{"formula": "trigonal Zn2Fe(PO4)2", "sg": "P-3", "case": "ion: H, by: interstitial, directions: 3", "xc": "r2SCAN+U (on a learned potential's structures, which DFT didn't relax again where its forces were small, with any size correction from that potential's own relaxations)", "3D migration barrier of interstitial H [eV]": 1.064}
{"formula": "Heusler Ni2HfAl", "xc": "DFT (PBEsol)", "volume per atom [Å3/atom]": 13.7}
{"formula": "monoclinic ordered CuBSe1.5S0.5", "sg": "C2", "xc": "hybrid DFT (HSE06)", "computed min. direct gap [eV]": 2.36, "computed band gap with SOC [eV]": 2.34}
{"formula": "Cs2HgF4", "sg": "I4/mmm", "xc": "r2SCAN+rVV10", "density [g cm⁻³]": 5.91, "energy relative to competing phases [meV per atom]": -5, "cohesion energy [eV/atom]": 3.29}
{"formula": "Cs3AgSe2", "sg": "R-3c", "xc": "hybrid DFT (HSE06)", "computed band-gap energy [eV]": 2.78}
{"formula": "α-Zr2N2S", "xc": "r2SCAN+rVV10", "net magnetization [μB/atom]": 0.00}
{"formula": "trigonal LuMgCuAs2", "sg": "P3m1", "xc": "r2SCAN+rVV10", "volume per atom [Å3/atom]": 19.6}
{"formula": "epsilon-Cu3Sn", "sg": "Pmmn", "case": "interstitial Br", "xc": "DFT (r2SCAN)", "change in cell volume induced by one extra bromine atom [Å3]": 45.8, "change in the cell's net magnetic moment due to a single bromine interstitial [Bohr magnetons]": 0.00}
{"formula": "cubic Al32PN31", "sg": "P-43m", "xc": "hybrid DFT (HSE06)", "computed band-gap energy [eV]": 3.37}
{"formula": "orthorhombic TiV2C3", "sg": "Immm", "xc": "DFT (r2SCAN)", "volume per atom [Å3/atom]": 9.3}
{"formula": "trigonal Li2SrSiO4", "sg": "P3121", "xc": "r2SCAN+rVV10", "formation enthalpy [eV/atom]": -2.94}
{"formula": "Ba2Cu3", "sg": "Cmcm", "case": "(010) surface", "xc": "DFT (r2SCAN)", "OH adsorption energy using the regularized-restored SCAN (r²SCAN) functional [eV]": -1.74, "meta-GGA (r2SCAN) adsorption energy for *Cl [eV]": -3.02, "r2SCAN adsorption energy of Cl relative to that of OH [eV]": -1.279}
{"formula": "monoclinic CrTa2S6", "sg": "C2/m", "xc": "r2SCAN+rVV10", "volume per atom [Å3/atom]": 19.9}
{"formula": "Ni3IrGe4", "sg": "Pm", "xc": "DFT (r2SCAN)", "majority-minus-minority spin polarisation of the current [%]": 0.00, "minimum plasma energy ħω_p over all directions [eV]": 2.72, "largest principal plasma frequency [eV]": 4.13, "ρλ product [10⁻¹⁶ Ω m²]": 20.0, "ρ_0λ along the optimal transport axis [10⁻¹⁶ Ω m²]": 16.0, "highest ρλ among the transport axes [10⁻¹⁶ Ω m²]": 34.9}
{"formula": "hexagonal Hf2TaMn3 (10-10) surface", "sg": "P63/mmc", "xc": "r2SCAN+rVV10", "vacuum work function [eV]": 3.93}
{"formula": "hexagonal Sc5Ge3N (11-22) surface", "sg": "P63/mcm", "xc": "DFT (r2SCAN)", "vacuum work function [eV]": 3.61}
{"formula": "monoclinic ScTa2C3 (10-1) surface", "sg": "C2/m", "xc": "DFT (r2SCAN)", "γ_surf [J/m^2]": 1.62}
{"formula": "SrZnOSe", "sg": "P63mc", "xc": "DFT (r2SCAN)", "net magnetization [μB/atom]": 0.00}
{"formula": "orthorhombic Li2GeO3", "sg": "Cmc21", "xc": "DFT (r2SCAN)", "self-trapped hole level depth [eV]": 2.37, "energy gain upon hole self-trapping [eV]": 0.898}
{"formula": "tetragonal YSi2 (105) surface", "xc": "RPBE", "RPBE molecular adsorption energy of N2 [eV]": -0.17}
{"formula": "orthorhombic Pr2AuP3 (102) surface", "sg": "Pnma", "xc": "DFT (r2SCAN)", "remark": "perhaps lowered by a distortion", "γ_surf [J/m^2]": 0.90}
{"formula": "triclinic TcIn32As7P24", "sg": "P1", "xc": "r2SCAN+rVV10", "volume per atom [Å3/atom]": 25.9}
{"formula": "orthorhombic CaSnO3", "xc": "DFT (r2SCAN)", "density [g cm⁻³]": 5.55, "energy relative to competing phases [meV per atom]": -24, "cohesion energy [eV/atom]": 5.27, "observed": "density 5.572 g/cm³ (perovskite type, X-ray cell volume)"}
{"formula": "monoclinic Cs2Pb2Te3", "sg": "C2/c", "xc": "hybrid DFT (HSE06)", "computed band-gap energy [eV]": 1.16}